DFT results

optB86b-vdW on r²SCAN geometries gives bismuth diffusion by exchange with a vacancy in orthorhombic ZrSi2 [Cmcm] (on Si's site, paired with a Si vacancy, axes c < a < b) (remark: not checked against measurements) an Eb(solute–vacancy), with Eb > 0 for attraction of 0.45 eV.
DD-r²SCAN predicts that C_La in hexagonal La2O3 (N↑ − N↓ equivalent to 1 μB at q = +2 and 0 μB at q = +1) (remark: the same atoms are lower as another defect; from an extrapolated curve; such values missed their lab check) has a ΔE_rel at q = +2, initial geometry q = +1 of 1.18 eV and a HR factor, q = +2, starting at the q = +1 geometry of 44.
rev-vdW-DF2 gives the transition state for diffusion of B into the Al-terminated γ-TiAl(110) surface (indices of the four-atom cell, 1.5 B atoms/nm², between its most stable site up to 2.15 Å deep and that 2.15 to 5 Å deep) (remark: a whole plane shifted sideways, so it may depend on the slab's size) a vibrational wavenumber of B in the frozen host (lower of two modes normal to the path) of 448 1/cm and a larger of the two boron normal-mode frequencies transverse to the reaction path with the host immobilized of 820 1/cm.
r²SCAN gives the recoil ejection of H from the surface of AlN(0001) with 0.75 ML NH2 and 0.25 ML NH3 on top Al sites (outermost H atom with 1 H-N bond to the surface, recoil along the outward surface normal, 1.00 nm² cell, 0 K) (remark: not checked against measurements) an E_removal (neutral H to infinite separation, unrelaxed) of 4.96 eV.
RPBE predicts that hexagonal ZnO [P63mc] (wurtzite, uniaxial strain perpendicular to the (11-20) plane, in-plane lattice parameters fixed) has a σ_true (tension, ε = 1.2%) of 2.04 GPa, a σ_true (tension, ε = 3%) of 5.03 GPa, a σ_true (tension, ε = 6%) of 9.58 GPa, a σ_true (tension, ε = 9%) of 13.5 GPa, a σ_true (tension, ε = 12%) of 16.5 GPa and a σ_true (tension, ε = 15%) of 18.6 GPa.
RPBE//rev-vdW-DF2 predicts that the reaction TiCpCl3(g) + 7/2 SiH2I2(g) → TiSi2(s) + 3/2 SiCl2(g) + 5/2 C2H2(g) + 7/2 H2(g) + 7 I(g) (remark: this method missed its lab check, putting depositions too far uphill) has a ΔE_elec of reaction of 19.09 eV, a ΔG_rxn (200 °C, each gas at 1 bar) of 13.05 eV, a ΔG_rxn (300 °C, each gas at 1 bar) of 11.88 eV and a ΔG_rxn (400 °C, each gas at 1 bar) of 10.70 eV.
HSE gives interstitial oxygen close to the interface between Al2O3 and GaN(0001) (3.2 Å into the GaN from interface 1, the Ga face, (0001), of GaN against Al2O3, bonded to 4 Ga at charge +2, bonded to 2 Ga + 1 N at charge 0) (remark: one site in one model; a metastable level; includes a wider rearrangement of the stack; the defect moves or rebonds away from this site; this method missed its lab check; includes rebonding) a ΔQ (+1/0) of 12.1 amu^½ Å.
DD-PBE0 on r²SCAN geometries gives interstitial Zn in amorphous HfO2 (EF − E_VBM = Eg/2) (remark: not checked against measurements; a learned potential made the glass) an equilibrium charge state of 2 e.
HSE gives Cl on O's site next to Y on Zr's site in monoclinic ZrO2 [P21/c] (charge +1, spin 1/2, on the O site with 3 Zr at a mean 2.09 Å, about C1 symmetry, nucleus: O with 4 Zr at 2.17 to 2.28 Å, 2.82 Å from the atom with the most spin) (remark: this charge is never the stable one) an isotropic ¹⁷O HFCC of -4.67 MHz, an anisotropic ¹⁷O hyperfine coupling constant b (A∥ = a + 2b) of -3.99 MHz, a ¹⁷O CQ of -0.94 MHz, a ηQ of 0.30, a Voronoi atomic spin population ρ of 0.021 electrons and an integrated s spin density inside the atomic PAW sphere of 0.001 electrons.
optB88-vdW//rev-vdW-DF2 predicts that the surface step AlH(CH3)2(ads) → AlH(CH3)(ads) + CH3(ads) on Al/Co-terminated CoAl(110) with a preadsorbed CH2CHCH2 coverage of 3.3 nm⁻² (0.91 nm² surface supercell) (remark: the same calculation in rev-vdW-DF2 missed its lab check on clean surfaces' barriers; the saddle has no imaginary mode on a rigid slab; the barrier may be too low, as DFT didn't follow the whole path) has an intrinsic activation energy of the surface step, from the adsorbed reactant of 1.17 eV, an Ea of the reverse step, with the products adsorbed apart as the reference of 1.79 eV and a TS energy vs. gas-phase reactant of -1.17 eV.
r²SCAN+rVV10 predicts that orthorhombic antipolar ZrO2 (space group No. 61, Pbca) containing barium on 6.25% of its cation sites and charge-balancing oxygen vacancies on 3.12% of its O sites (coherent with the (001) plane of the polar phase at -2% biaxial strain, in its own most stable orientation, one SQS supercell (Zr30Ba2O62)) (remark: not checked against measurements) has a theoretical Eg (counting any defect levels) of 4.2 eV.
ωB97M-V//ωB97X-D3(BJ) gives the gas-phase abstraction Si(CH3)3(N(CH3)2) + CF3 → Si(CH3)3(N(CH2)(CH3)) + CHF3 (remark: this method missed its lab check on activation energies) an activation enthalpy ΔH‡ at 298 K for the doublet pathway from isolated reactants of 6.8 kJ mol⁻¹.
ωB97M-V//ωB97X-D3(BJ) predicts that gaseous CoCp(CO)(NMe3) (name: carbonyl(cyclopentadienyl)(trimethylamine)cobalt) (remark: a ground state's spin is unsure) has a cobalt 3d content of the orbital vacated by vertical electron removal of 46 %, a carbon 2p content of the orbital vacated by vertical electron removal of 37 %, a nitrogen 2p content of the orbital vacated by vertical electron removal of 6 %, a carbon 2s content of the orbital vacated by vertical electron removal of 4 % and an rms radius of the orbital vacated by ionization without geometry relaxation of 1.8 Å.
RPBE predicts that Ru at the Mo(110)/TaN(0001) coincidence interface with N-terminated WC-type TaN (one solute atom per 1.05 nm², with TaN strained 1.4% and -0.7% to fit a 15:14 surface-cell match at 0.4° rotation) (remark: the same calculation in r2SCAN missed its lab check; an idealized interface, with no sites tried inside the TaN; the fracture surfaces are metastable) has a Rice-Wang ΔW_sep per solute, solute retained on the cleaved Mo surface (< 0 embrittling) of -0.37 eV.
r²SCAN gives the O_As–H_i pair in cubic GaAs (N↑ − N↓ equivalent to 0 μB at q = +2 and 1 μB at q = +1) (remark: one charge is never the lowest (negative U); other motions may carry the capture; one vibration describes it poorly; such barriers missed their lab check, and real ones can be far lower) an electron capture barrier from Marcus theory (initial charge state +2) of 0.02 eV.
r²SCAN predicts that the Y_Al–O_i pair in alpha-Al2O3 [R-3c] (charge 0, atom: O with 1 O at 1.43 Å, 1 Al at 1.72 Å and 1 Y at 2.36 Å, part of the defect) has a net Bader charge on O in the ground state of -0.78 e and a Δq_Bader(O) relative to the pristine bulk of 0.89 e.
rev-vdW-DF2 gives the reaction Ni(CH3N(CH3)CH2CHN(CH3)CH3)Cl2* → NiCl2* + CH3N(CH3)CH2CHN(CH3)CH3* on Al-terminated NiAl(100) (remark: the saddle has no imaginary mode on a rigid slab; an earlier saddle may be higher) a TS Ni···N distance (bond cleavage) of 2.50 Å, a net adsorbate charge at the transition state from Bader analysis of -3.09 e and a zero-point energy contribution to the forward activation barrier of -0.05 eV.
PBEsol ΔSCF on r²SCAN+rVV10 geometries predicts that a surface N atom (bonded to H and Si, and to Si of the adsorbate; donating an H bond to N; level with the adsorbate-free surface's top heavy atom) beside the adsorbed product of the step N-H* + Si2Cl6 → N-Si(SiCl3)Cl2* + HCl (SiCl3 = trichlorosilyl) on α-cristobalite SiO2(101) with a surface NH2 density of 4.9 nm⁻² (adsorbed at a surface density of 0.61 × 10¹⁴ per cm²) (remark: its lab check passed, but had no case like this; one of several forms of this termination; the surface is metastable, as it has a lower form; the product may have lower forms) has a N 1s BE (vs. E_vac of the adsorbate-free surface, one-point calibration to experiment) of 402.73 eV.
transition-state theory with Eckart tunneling on r²SCAN-D4//ωB97X-D3(BJ) predicts that the gas-phase formation of TaBr2I3 and HBr from TaBr3I2 and HI by protonolysis (remark: the same calculation in ωB97M-V missed its lab check on rates) has a log10 k at 100 °C (high-pressure limit, k in cm³ molecule⁻¹ s⁻¹) of -16.5, a log10 k at 200 °C (high-pressure limit, k in cm³ molecule⁻¹ s⁻¹) of -16.0, a log10 k at 300 °C (high-pressure limit, k in cm³ molecule⁻¹ s⁻¹) of -15.6 and a log10 k at 400 °C (high-pressure limit, k in cm³ molecule⁻¹ s⁻¹) of -15.3.
r²SCAN+rVV10 gives the ligand transfer O* + PCl3 → O-PCl2* + Cl*, which hands Cl to a top Y atom (originally bonded to 5 O) on clean Y2O3(111) surface of the bixbyite phase (surface unit cell of 1.94 nm²) (remark: the ligand ends on another atom) a zero-point energy correction to the reaction energy, from separated reactants to product of 0.04 eV.
r²SCAN on HSE06 geometries gives the Al_Ge–Al_Ge pair in rutile GeO2 (charge 0, spin 1, about Cs symmetry, nucleus: O with 1 Ge at 1.97 Å and 2 Al at 1.98 to 2.02 Å, with the most spin) (remark: in a test radical the isotropic part was over 25% off the all-electron value) an isotropic ¹⁷O HFCC of -45.5 MHz and an anisotropic ¹⁷O hyperfine coupling constant b (A∥ = a + 2b) of -55.4 MHz.
RPBE//r²SCAN+rVV10 gives the reaction O(g) → O(surface) on CoSi2(111) with an Si-Co-Si surface trilayer, originally bare, with an adsorbed O density of 16.4 atoms nm⁻² (surface unit cell of 1.10 nm²) (remark: not checked against measurements; a rebuilt layer, which a real surface needn't reach; the slab may be too thin) a mean ΔE_rxn from zero up to this coverage of -6.47 eV.
r²SCAN+rVV10 on rev-vdW-DF2 geometries predicts that an ordered monolayer of the sulfonic acid C4H10O3S (R-SO3H → RSO3* + ½ H2, R = butyl) on (111) face of bare iridium (areal density 3.93 nm⁻², 1-molecule supercell) (remark: not checked against measurements) has a substrate workfunction (WF) before SAM deposition of 5.64 eV.
HSE gives interstitial O near the interface of Al2O3 on Al0.25Ga0.75N(0001) (0.5 Å into the Al0.25Ga0.75N from interface 1, the Ga face, (0001), of Al0.25Ga0.75N against Al2O3, bonded to 1 Al + 3 Ga at charge +2, bonded to 1 Al + 2 Ga at charge -2) (remark: one site in one model; the defect moves or rebonds away from this site) a net spin magnetic moment in charge state +1 of 1 μB, a closest-neighbor bond length of the O atom, to Al, charge state +1 of 1.794 Å, a net atomic charge on the O atom from IAO population analysis, charge state +1 of -0.79 e and a Hirshfeld spin on the main spin-bearing atom, N, q = +1 of 0.53 μB.
HSE predicts that the B_Si–F_O pair in orthorhombic Si2N2O [Cmc21] (most favourable atomic arrangement for each defect charge) (remark: not checked against measurements) has an Ω_rel at q = 0 of -2.8 Å^3, a slope of the defect formation energy versus biaxial strain in the (001) plane (tensile positive) for charge state 0 of -31 meV/% and a slope of defect formation energy vs. axial tensile strain, uniaxial stress in the [100] direction, q = 0 of -64 meV/%.
RPBE gives cubic Al3Sc [Pm-3m] (L1₂ structure, shear on (001) along [110], all other stresses relaxed) (remark: past the first instability in r2SCAN) a true stress in shear at 24.5% strain of 10.3 GPa, a true stress in shear at 28% strain of 10.6 GPa, a true stress in shear at 31.5% strain of 10.4 GPa and a true stress in shear at 35% strain of 9.57 GPa.
harmonic transition-state theory on r²SCAN+rVV10//rev-vdW-DF2 predicts that the decomposition of *(CH3)2NNH2 to *N(CH3)2 and *NH2 on CH3-modified Ru(0001) (CH3 coverage 5.9 nm⁻²) (1.02 nm² surface supercell) (remark: the same calculation in rev-vdW-DF2 missed its lab check on clean surfaces' barriers; any barrier to entering the layer is left out; may be too fast, as any rise to the separated fragments isn't counted) has a log₁₀ of the reaction probability per gas-surface collision at 300 °C, without blocking by the layer of -1.1.
ωB97M-V/SMD//B3LYP-D4 predicts that the reaction of HF(aq) with the low-k SiOCH model cluster Si(OH)3-CH3 that cleaves the Si–C bond (6 further explicit waters, etchant at 1 mol/L, a second alternative to the lowest path found, dissociative path) (remark: this method missed its lab check; rough, as a constrained structure stands in for a saddle) has an effective activation Gibbs energy at 25 °C (maximum rise above the lowest preceding minimum, reactants included) of 178.7 kJ mol⁻¹.
rev-vdW-DF2 gives CH3CCHC(CH2)O* on Al/Cu-terminated θ-CuAl2(101) (remark: this method missed its lab check) a formation energy E_f with respect to gaseous CH4, H2O and H2 of 4.47 eV.
DFT-LDA gives a one-monolayer-thick NbOI2 nanosheet adopting the NbOI2 structure type (-2% uniaxial strain along the halogen-bridged direction with the perpendicular axis clamped, polar-start relaxation) (remark: not checked against measurements; it has no polar well) an absolute VBM position (referenced to the vacuum above) of -5.432 eV and a conduction band edge with respect to the vacuum level above the slab of -4.762 eV.
optB86b-vdW on r²SCAN geometries predicts that Mn on Mo's site in Mo2C [Pbcn] has a local magnetic moment on Mn of 2.36 μB.
LAK ΔSCF on r²SCAN geometries predicts that the O atom (of those within 4 Å) whose 1s level changes most at an O vacancy holding one H (charge +1) in a-In–Ga–Zn–O with cation ratio In:Ga:Zn = 3:2:1 (remark: not checked against measurements; a learned potential made the glass; without the cell's charged background, about 0.2 eV higher per unit of positive charge; some sites include a lasting rearrangement of the glass) has a mean O 1s core-level binding-energy shift over 25 sites (relative to the O mean in the defect-free film) of 0.47 eV, an O 1s core-level binding energy shift relative to the O average in the defect-free film (minimum over 25 sites) of -0.83 eV, an Eb(O 1s, highest of 25 sites) − Eb(O 1s, defect-free film mean) of 1.57 eV, a ΔEB(O 1s) relative to the O average in the defect-free film (mean of the 3 sites coordinated to 3 Ga) of 0.92 eV, an O 1s XPS binding energy shift from the oxygen average of the defect-free film, mean of the 4 sites coordinated to 2 In and 2 Ga of 0.86 eV and an O 1s XPS binding energy shift from the oxygen average of the defect-free film, mean of the 5 sites coordinated to 3 In and 1 Ga of 0.31 eV.